compound, space group, case, method, result
ZnAs2, P21/c, "(001) surface, 3.9 Å film", PET-MAD-S 1.6+D3(BJ) (machine-learned potential), surface energy 0.7 J/m²
Hf3 N2 Zr1, C2/m, -, r²SCAN+rVV10, density of states within about 0.4 eV of the Fermi level 0.624 states/eV per atom
InGa3Al2As6, C2, "(100) surface, 12.1 Å film", HSE, surface energy 0.7 J/m²
Rb3KH4, Pm-3m, "neutral H vacancy (next to 6 Rb), 32-atom cell", HSE, calculated widest gap near the Fermi level 2.756 eV; calculated gap between filled and empty levels 0.812 eV; net spin moment of the cell 1 μB; largest spin moment on one atom 0.019 μB
Ta4 Ti4 W3, C2/m, -, r²SCAN, energy of formation 0.0 eV per atom
Ca3Zn2Ga9, C2/m, "Zr substituting for Ca (12-fold site), 1 in 6", GGA-PBEsol, substitution energy 0.5 eV
Cu1 V5(010) slab, Cmmm, 6.0 Å thin film, vdW-DF-cx, density of states within about 0.2 eV of the Fermi level 1.965 states/eV per atom
V5Al4, I4/mmm, "(110) surface, 18.4 Å film", r²SCAN, density of states within about 0.2 eV of the Fermi level 0.618 states/eV per atom